First-principles data

Compound  Symmetry  Theory  Interband contribution to ε<sub>2</sub> at 0.5 eV  Interband contribution to ε<sub>2</sub> at 0.75 eV  Interband contribution to ε<sub>2</sub> at 1 eV  Interband contribution to ε<sub>2</sub> at 1.25 eV  Interband contribution to ε<sub>2</sub> at 1.5 eV  Interband contribution to ε<sub>2</sub> at 2 eV
HfNb<sub>2</sub>Pd<sub>5</sub>Pt<sub>4</sub>  I4/mmm  DFT-r2SCAN  15  14  22  31  27  23